Calculated properties

We ran DFT (PBEsol) on Cr_Ru in ruthenium aluminide [Pm-3m] (remark: not checked against measurements) and found that its ΔEf relative to the most stable Cr site (Ru-rich limit set by E_f = 0 for a native defect) is 2.03 eV, its ΔEf relative to the most stable Cr site (Al-rich limit set by E_f = 0 for a native defect) is 0.00 eV and its defect formation energy relative to the lowest-energy Cr site, with chemical potentials halfway between their extremes is 0.89 eV.
We ran RPBE on Cr on Cu's site in CuAl2 [I4/mcm] (remark: not checked against measurements; it's magnetic in only some functionals) and found that its ΔEf relative to the most stable Cr site (Cu-rich limit set by E_f = 0 for a native defect) is 0.59 eV, its ΔEf relative to the most stable Cr site (Al-rich limit set by E_f = 0 for a native defect) is 0.00 eV and its defect formation energy relative to the lowest-energy Cr site, with chemical potentials halfway between their extremes is 0.02 eV.
We ran RPBE on Cr_Si in nickel monosilicide [Pnma] (remark: not checked against measurements) and found that its ΔEf relative to the most stable Cr site (Ni-rich limit set by E_f = 0 for a native defect) is 0.00 eV, its ΔEf relative to the most stable Cr site (Si-rich limit set by E_f = 0 for a native defect) is 3.29 eV and its defect formation energy relative to the lowest-energy Cr site, with chemical potentials halfway between their extremes is 1.42 eV.
We ran DFT (PBEsol) on Cr_Al in nickel monoaluminide [Pm-3m] (remark: not checked against measurements) and found that its ΔEf relative to the most stable Cr site (Ni-rich limit set by E_f = 0 for a native defect) is 0.00 eV, its ΔEf relative to the most stable Cr site (Al-rich limit set by E_f = 0 for a native defect) is 0.86 eV and its defect formation energy relative to the lowest-energy Cr site, with chemical potentials halfway between their extremes is 0.00 eV.